BiF3 [Fm-3m] | DFT-PBEsol | reciprocal of the direction-averaged inverse hole effective mass 1.687 m0
BaSrHf2O6 [P4/mmm], shear strain of +1.5% between the [110] and [001] directions | DFT (r2SCAN) (remark: doubtful) | reciprocal of the direction-averaged inverse hole effective mass 1.257 m0
Hf3SSe5 [R3], biaxial ε∥ = +1%, (0001) plane | rev-vdW-DF2 | reciprocal of the direction-averaged inverse hole effective mass 0.497 m0 | ΔE vs. the undeformed cell 2.005 meV per atom | direction-averaged in-plane stress σip (positive for tension) 1.361 GPa
Ba2LiScO4 [P4/mmm], biaxial ε∥ = -0.5%, (001) plane | DFT-PBEsol | reciprocal of the direction-averaged inverse hole effective mass 0.911 m0 | ΔE vs. the undeformed cell 0.662 meV per atom | direction-averaged in-plane stress σip (positive for tension) -1.080 GPa
LaScO3 [P3m1] | DFT-PBE | reciprocal of the direction-averaged inverse hole effective mass 1.929 m0
HfSn3S2Se6 [P3m1], -0.8% biaxial strain in the (0001) plane | PBE+D3(BJ) (remark: doubtful) | reciprocal of the direction-averaged inverse hole effective mass 0.517 m0
Pb2HfSnO6 [C2/m] | DFT (r2SCAN) | reciprocal of the direction-averaged inverse hole effective mass 1.015 m0
tetragonal SrSnO3 | DFT-PBE (remark: doubtful) | reciprocal of the direction-averaged inverse hole effective mass 1.964 m0
Bi2Te2Se [R3m], under uniaxial strain of +0.8% in the [1-100] direction | PBE+D3(BJ) | reciprocal of the direction-averaged inverse hole effective mass 0.096 m0 | ΔE vs. the undeformed cell 0.305 meV per atom | uniaxial tensile stress (negative in compression) 0.396 GPa
vacancy-ordered double perovskite Rb2SnBr6, biaxial ε∥ = -2.25%, (001) plane | DFT-PBEsol (remark: doubtful) | reciprocal of the direction-averaged inverse hole effective mass 0.956 m0
InB5N6 [Cm] | DFT-PBEsol (remark: doubtful) | reciprocal of the direction-averaged inverse hole effective mass 0.963 m0
GaAlP2 [P3m1] | DFT (LDA) | reciprocal of the direction-averaged inverse hole effective mass 0.310 m0